With r²SCAN, we obtain for MnPdTiSe4 (Cm, No. 8) a per-axis rms displacement of Mn atoms from equilibrium at 0 K of 0.050 Å, a per-axis rms displacement of Pd atoms from equilibrium at 0 K of 0.043 Å, a per-axis rms displacement of Ti atoms from equilibrium at 0 K of 0.048 Å and a per-axis rms displacement of Se atoms from equilibrium at 0 K of 0.044 Å.